Calculated properties

r2SCAN+rVV10//rev-vdW-DF2 gives the bond-breaking step MoOF* → MoF* + O* on carbon-precovered molybdenum (110), 8.9 C nm⁻² (surface cell area 1.12 nm²) (remark: this method puts whole depositions too far uphill; the surface itself rearranges; the layer rearranges into a higher form than its reference, and a lower one may exist; an adsorbed state may be short-lived; the layer has a lower arrangement that the search missed; may include a further rebuilding of the surface) a reaction energy for separately adsorbed reactants and products of -1.01 eV.
r2SCAN-D4/SMD//B3LYP-D4 gives H₃PO₄-mediated Ge–O cleavage of Ge(OH)₂F-OSiH₃ in water (cluster model for the oxide of SiGe) (microsolvated by 3 extra waters, 1 mol/L etchant, associative route) (remark: this method missed its lab check) a G(reactant complex) − G(separated reactants) at 25 °C of 7.0 kJ/mol, a ΔG‡(TS1) vs. separated reactants (Ge–O formation, 25 °C) of 16.8 kJ/mol, a Gibbs free energy of the first intermediate (adduct) relative to the separated reactants at 25 °C of -14.8 kJ/mol, a Gibbs free energy of the second transition state (H transfer) relative to the separated reactants at 25 °C of 2.8 kJ/mol, a ΔG(IM2) relative to isolated reactants (adduct, T = 25 °C) of 6.1 kJ/mol and a Gibbs free energy change from the isolated reactants to transition state 3 (germanium–oxygen bond scission) at 25 °C of 35.7 kJ/mol.
ωB97M-V/SMD//B3LYP-D4 gives wet-chemical oxidation of the Ge-H bond in Ge(OH)₃-H with an aqueous H₂O₂ solution (3 extra explicit H2O, [etchant] = 1 M, multistep oxidation pathway) (remark: this method missed its lab check; probably too high, as this functional overestimates saddles with a long O-O bond; ωB97M-V's barriers for Ge and SiGe are far above those from measured etch rates) a gas-phase electronic term ΔE‡_gas of the Gibbs energy of activation at 25 °C of 27.9 kJ/mol, a continuum solvation term of the activation Gibbs energy ΔG‡ at 25 °C of 52.1 kJ/mol, a vibrational zero-point term in the activation Gibbs energy at T = 25 °C of 4.5 kJ/mol, a thermal enthalpy correction to ΔG‡ (excluding ZPE) at 25 °C of -3.9 kJ/mol and a -TΔS term in the Gibbs free energy barrier at 25 °C of 59.3 kJ/mol.
DFT-HSE06 predicts that the (Cuᵢ–B_Si) defect complex in silicon-I (minimum-energy configuration at every charge state) has a change in defect formation energy at -1.5% volumetric strain under hydrostatic deformation, charge state 0 of -98 meV, a change in defect formation energy at +1.5% volumetric strain under hydrostatic deformation, charge state 0 of 93 meV, a strain-induced change in formation energy of the defect in charge state 0, most favourable orientation, (001) biaxial strain of -2% of -168 meV, a strain-induced change in formation energy of the defect in charge state 0, most favourable orientation, (001) biaxial strain of +2% of 150 meV, a change in defect formation energy at -1% strain under uniaxial stress along [110] for charge state 0, most favorable orientation of -43 meV and a change in defect formation energy at +1% strain under uniaxial stress along [110] for charge state 0, most favorable orientation of 31 meV.